We ran rev-vdW-DF2 on CF2 adsorbed on Ru(0001)-(2×2)-O with 0.25 ML O in hcp hollows (coverage 0.99 per nm², intact) (remark: at best metastable, as a reacted form is lower in r2SCAN+rVV10) and found that its shortest bond from adsorbate C to surface Ru is 2.05 Å.